Simulation summary

crystal	symmetry	functional	magnetic moment [μB/atom]
rock-salt barium monoselenide	#225	DFT-r2SCAN	0.0